{"formula": "amorphous In-Ga-O with In:Ga = 1:2", "case": "O atom (bonded to 2 In and 1 Ga; 3.69 Å from the defect) at an O vacancy holding one H (charge +1; as H on metal; the missing O was bonded to 2 In and 1 Ga; nearest metals Ga at 1.7 Å, In at 2.1 Å, In at 2.3 Å, Ga at 3.4 Å and Ga at 3.5 Å)", "xc": "DFT (r2SCAN)", "remark": "such values missed their lab check; a learned potential made the glass", "¹⁷O quadrupolar coupling constant C_Q [MHz]": 5.51, "quadrupole asymmetry parameter η": 0.37}
{"formula": "amorphous In-Ga oxide (In:Ga = 1:1)", "case": "O atom (bonded to 2 In and 1 Ga; 3.97 Å from the defect) at an O vacancy (charge +2; the missing O was bonded to 1 In and 2 Ga; nearest metals Ga at 1.8 Å, In at 1.9 Å, Ga at 2.9 Å, Ga at 3.2 Å and In at 3.7 Å)", "xc": "DFT (r2SCAN)", "remark": "such values missed their lab check; a learned potential made the glass", "¹⁷O quadrupolar coupling constant C_Q [MHz]": 4.57, "quadrupole asymmetry parameter η": 0.48}
{"formula": "a-InGaZnO (In:Ga:Zn = 1:4:1)", "case": "O atom (bonded to 2 Ga and 1 Zn; 3.34 Å from the defect) at an O vacancy (charge 0; the missing O was bonded to 1 In, 1 Ga and 2 Zn; nearest metals Zn at 1.7 Å, In at 1.7 Å, Zn at 1.8 Å, Ga at 2.4 Å and Ga at 3.6 Å)", "xc": "LAK on r2SCAN geometries", "remark": "such values missed their lab check; a learned potential made the glass; the sign means little, as η is near 1", "¹⁷O quadrupolar coupling constant C_Q [MHz]": -3.46}
{"formula": "amorphous In-Ga-Zn oxide (In:Ga:Zn = 1:3:2)", "case": "O atom (bonded to 2 Ga and 1 Zn at 1.81 to 1.93 Å), defect-free, quenched sample 6", "xc": "DFT (r2SCAN)", "remark": "such values missed their lab check; a learned potential made the glass", "¹⁷O quadrupolar coupling constant C_Q [MHz]": 5.01, "quadrupole asymmetry parameter η": 0.31}